{"compound": "KIrS₂", "space_group": "R-3m", "system": "(11-20) facet, 9.3 Å thick film", "method": "optB86b-vdW", "conduction band minimum below the vacuum level [eV]": 3.37}
{"compound": "In₇GaSe₈", "space_group": "Cm", "system": "sheet, 2-layer slab", "method": "DFT-LDA", "remark": "doubtful", "conduction band minimum below the vacuum level [eV]": 4.76}
{"compound": "HgZn3Te4", "space_group": "Cm", "system": "(010) surface, 6.5 Å film", "method": "PBEsol+D3(BJ)", "conduction band minimum below the vacuum level [eV]": 3.56}
{"compound": "RbAgI₂", "space_group": "I-4m2", "system": "(1 0 0) facet, 9.0 Å thick film", "method": "DFT (PBEsol)", "conduction band minimum below the vacuum level [eV]": 2.94}
{"compound": "BiAlTe₃", "space_group": "P2₁/m", "system": "(0 1 0) facet, 4.1 Å thick film", "method": "DFT (PBEsol)", "conduction band minimum below the vacuum level [eV]": 3.72}
{"compound": "RbGaPH", "space_group": "P3m1", "system": "(11-20) facet, 5.9 Å thick film", "method": "HISS", "conduction band minimum below the vacuum level [eV]": 1.87}
{"compound": "CsLiCl₂", "space_group": "P4/nmm", "system": "(1 0 0) facet, 12.1 Å thick film", "method": "PBEsol+D3", "conduction band minimum below the vacuum level [eV]": 1.40}
{"compound": "InGa₃N₂Sb₂", "space_group": "Cm", "system": "(0 1 0) facet, 7.6 Å thick film", "method": "rev-vdW-DF2", "conduction band minimum below the vacuum level [eV]": 4.20}
{"compound": "NaAlSe₂", "space_group": "I-42d", "system": "(1 1 0) facet, 9.4 Å thick film", "method": "DFT (PBEsol)", "remark": "doubtful: this method may have relaxed the cell to another structure than the given one", "conduction band minimum below the vacuum level [eV]": 3.01}
{"compound": "GaAl₂PSb₂", "space_group": "Imm2", "system": "(1 0 0) facet, 6.3 Å thick film", "method": "DFT-LDA", "conduction band minimum below the vacuum level [eV]": 5.09}
{"compound": "TeAsI", "space_group": "P2₁/m", "system": "sheet, 3-layer slab", "method": "HSE06+D3", "conduction band minimum below the vacuum level [eV]": 4.34}
{"compound": "In2Ga2AlAs5", "space_group": "I-4m2", "system": "(100) surface, 8.2 Å film", "method": "HSE12s+SOC", "conduction band minimum below the vacuum level [eV]": 3.83}
{"compound": "Hf3TiS6Se2", "space_group": "Cm", "system": "sheet, 1 layer", "method": "SCAN+rVV10", "conduction band minimum below the vacuum level [eV]": 5.47}
{"compound": "TlTaSe₃", "space_group": "Pnma", "system": "(0 0 1) facet, 14.7 Å thick film", "method": "r2SCAN meta-GGA", "conduction band minimum below the vacuum level [eV]": 4.73}
{"compound": "alpha-AgVO3", "space_group": "C2/c", "system": "(001) surface, 5.3 Å film", "method": "r2SCAN+D3(BJ)", "conduction band minimum below the vacuum level [eV]": 5.02}
{"compound": "SnHgSe2", "space_group": "R3m", "system": "sheet, 1 layer", "method": "MS2", "remark": "doubtful", "conduction band minimum below the vacuum level [eV]": 4.32}